DFT results

DFT-PBEsol run on tetragonal Ga₅PtZr (P4/mmm) finished: ρ(300 K) = 57.5 uOhm cm